Calculations on the Σ51 (117)[1-10] symmetric tilt grain boundary in bcc W with PBEsol with spin–orbit coupling + Landauer transport (remark: the same calculation in r2SCAN missed its lab check) yield a resistance–area product (RA) of 1.24 fΩ m², a mean probability of electron backscattering at the interface of 50.2 % and a Landauer conductance per unit area of 0.4060 ×10¹⁵ S/m².
Calculations on the Σ33 (118)[1-10] symmetric tilt grain boundary in bcc Ta with LAK + Landauer transport (remark: the same calculation in r2SCAN missed its lab check) yield a resistance–area product (RA) of 0.660 fΩ m², a mean probability of electron backscattering at the interface of 52.7 % and a Landauer conductance per unit area of 0.7992 ×10¹⁵ S/m².
With PBEsol + Landauer transport, we obtain for the Σ5(310) symmetric tilt grain boundary with tilt axis [001] in fcc iridium (remark: the same calculation in r2SCAN missed its lab check) a resistance–area product (RA) of 0.787 fΩ m², a mean probability of electron backscattering at the interface of 61.8 % and a Landauer conductance per unit area of 0.7853 ×10¹⁵ S/m².
Calculations on the Ti-terminated C49 TiSi2(010) / 4 atomic planes of hcp Ru(0001) / Ti-terminated C49 TiSi2(010) junction (stack listed bottom to top, 6:12:6 surface unit cells, maximum strain 2.4%, twist between close-packed rows of successive crystals 13° then 13°) with r2SCAN + Landauer transport (remark: this method missed its lab check on sharp joins of pure metals; an idealized interface) yield a resistance–area product (RA) of 11.4 fΩ m², a mean probability of electron backscattering at the interface of 71.2 % and a Landauer conductance per unit area of 0.06233 ×10¹⁵ S/m².
Calculations on the CsCl-type RuAl(110) / about 10 Å of melt-quenched TiN / CsCl-type RuAl(110) junction (the lowest in energy of 3 small samples, listed from the bottom up, close-packed rows parallel) with PBEsol + Landauer transport (remark: the same calculation in r2SCAN missed its lab check on sharp joins of pure metals; a learned potential made the glass) yield a resistance–area product (RA) of 5.09 fΩ m², a mean probability of electron backscattering at the interface of 87.4 % and a Landauer conductance per unit area of 0.1716 ×10¹⁵ S/m².
Calculations on the [1-210](10-15) symmetric tilt GB (tilt axis, then GB plane) in hcp Hf with PBEsol with spin–orbit coupling + Landauer transport (remark: the same calculation in r2SCAN missed its lab check) yield a resistance–area product (RA) of 2.98 fΩ m², a mean probability of electron backscattering at the interface of 63.2 % and a Landauer conductance per unit area of 0.2122 ×10¹⁵ S/m².
Calculations on the face-centred cubic Al(111) / O / face-centred cubic Al(111) stack with O at 3.2 × 10¹⁴ cm⁻² (bottom-to-top order, close-packed directions parallel, both leads aligned) with r2SCAN + Landauer transport (remark: this method missed its lab check on sharp joins of pure metals; an idealized interface) yield a resistance–area product (RA) of 0.244 fΩ m², a mean probability of electron backscattering at the interface of 25.5 % and a Landauer conductance per unit area of 1.044 ×10¹⁵ S/m².
With r2SCAN + Landauer transport, we obtain for the bcc Mo(110) / 4 atomic planes of fcc Al(111) / bcc Mo(110) junction (stacking listed from the bottom, up to 2.8% strain, close-packed rows aligned) (remark: this method missed its lab check on sharp joins of pure metals; an idealized interface; a layer is distorted or partly rebuilt) a resistance–area product (RA) of 1.34 fΩ m², a mean probability of electron backscattering at the interface of 60.8 % and a Landauer conductance per unit area of 0.4524 ×10¹⁵ S/m².